DFT results

tetragonal (P42/nmc) ZrO2 with Sc on 3.12% of the cation sites and Nb on 3.12% of the cation sites, stress-free, one quasi-random Zr30ScNbO64 cell by DFT (r2SCAN) (remark: the same calculation in r2SCAN+rVV10 missed its lab check) => ΔE vs. Pca2_1 28.6 meV per formula unit